vacuum-separated HfO2 (011) slab containing 4 cation planes and constructed from the non-centrosymmetric orthorhombic structure (space group Pca2_1), polar axis c, with 1 × (OH⁻ added on the positive face and H⁺ added on the negative face) per 37 Å² cell by HSE06 on r2SCAN+rVV10 geometries (remark: not checked against measurements; the bare film is only metastable; sensitive to the arrangement of H) => change in ionisation energy from the bare film (from the bulk band edge, mean of both faces) 0.18 eV